A neutral vacant Mo site (site 2 of 7) in orthorhombic ordered W0.1875Mo0.8125 in Amm2 (supercell size: 32 atoms) was studied in DFT-LDA (remark: doubtful), where its density of states within about 0.4 eV of the Fermi level equals 0.608 states/eV per atom.
The (10-10) surface plane of hexagonal Au5Ba in P6/mmm (film 8.0 angstroms in thickness) was studied in rev-vdW-DF2, where its work function equals 4.7 eV.
Within HSE06 hybrid DFT, monoclinic Cd3Mg2O8Zn3 in Pm is found to have a calculated widest gap near the Fermi level of 2.046 eV and a calculated gap between filled and empty levels of 2.046 eV.
orthorhombic MnO4Se in Cmcm was studied in DFT-LDA (remark: doubtful: it includes the strain energy of another functional's geometry), where its energy of formation equals -1.0 eV per atom.
Within GGA-PBEsol, Cd substituting for Au in AuAg2 in Immm (1 in 9) is found to have a density of states within about 0.4 eV of the Fermi level of 0.294 states/eV per atom.
rhombohedral CuSTeY in R-3m was studied in HSE06 hybrid DFT, where its lattice constant a equals 4.405 Å and its lattice constant c equals 33.84 Å.
The (010) surface plane of orthorhombic CrP2Ru in Pmc21 (film 12.2 angstroms in thickness) was studied in r2SCAN meta-GGA, where its surface energy equals 2.4 J/m².
Within GGA-PBEsol, a neutral vacant O site (next to 3 Y) in orthorhombic BaO4Y2 in Cmcm (28-atom cell, chemical potentials of the pure elements) is found to have a defect formation energy of 6.7 eV.
An In dopant on a Bi site in a sheet of BiPd5Se2 (1 of 4 replaced) was studied in GGA-PBEsol, where its work function equals 4.7 eV.
Within r2SCAN meta-GGA, triclinic Cu4Mg2S2SbSi2Te5 in P1 (pair in the far arrangement) is found to have a shortest distance between the two Sb atoms of 5.941 Å.
Fe substituting for Cu in Ba2CuZn in P63/mmc (1 in 8) was studied in SevenNet-l3i5 (machine-learned potential), where its substitution energy equals 1.5 eV.
Si substituting for P (site 1 of 5) in Ga5AlP5As in P3m1 (1 in 15) was studied in r2SCAN+D3(BJ)-ATM, where its calculated widest gap near the Fermi level equals 1.258 eV and its calculated gap between filled and empty levels equals 0.000 eV.
Within SG4, a (100) film of SrPd4Si4 (about 8 Å thick (on the ordered crystal's own axes)) is found to have a density of states within about 0.2 eV of the Fermi level of 0.289 states/eV per atom.
Within r2SCAN meta-GGA, La2HFCl4 in C2/m is found to have a calculated band gap of 4.5 eV.
hexagonal GeIrTi in P-6m2 was studied in HISS, where its density of states within about 0.4 eV of the Fermi level equals 0.442 states/eV per atom.
Within r2SCAN meta-GGA, neutral In on the P site (site 4 of 7) in rhombohedral Ga6InP7 in R3m (supercell size: 42 atoms) (remark: doubtful: the moment doesn't fit the electron count, so bands are partly filled on this k-mesh) is found to have a net spin moment of the cell of 1.556 μB and a largest spin moment on one atom of 0.178 μB.
monoclinic C2HfN2Nb3 in Cm was studied in r2SCAN meta-GGA, where its density of states within about 0.2 eV of the Fermi level equals 0.363 states/eV per atom.
Within HSE06 hybrid DFT, the (100) surface plane of monoclinic BaCoCuF6 in C2 (film 11.2 angstroms in thickness) is found to have a calculated band gap of 2.1 eV.
Within r2SCAN meta-GGA, the (10-11) surface of HfTa2Nb2 in R-3m (11.7 Å film) is found to have a work function of 3.7 eV.
Within HISS, the (010) surface plane of monoclinic CoNiZr2 in P21/m (film 4.0 angstroms in thickness) is found to have a calculated band gap of 0.0 eV.
Pt3Ni5 in P4/mmm was studied in r2SCAN meta-GGA, where its bulk modulus equals 228 GPa.
The (10-10) surface plane of hexagonal Au3Cu2In3Pd in P-62m (film 6.6 angstroms in thickness) was studied in r2SCAN+SOC, where its density of states within about 0.2 eV of the Fermi level equals 0.391 states/eV per atom.
Within HSE06 hybrid DFT, the (110) surface plane of tetragonal AuMoZr2 in P4/mmm (film 4.8 angstroms in thickness) is found to have a work function of 3.9 eV.
A Sc dopant on a Ta site in tetragonal NbRu3TaTi in P4mm (1 of 4 replaced) was studied in r2SCAN meta-GGA, where its lattice constant a equals 3.096 Å, its lattice constant c equals 9.583 Å, its mean distance from the doped site to its 8 nearest neighbours equals 2.708 Å and its change in volume per atom equals -0.254 %.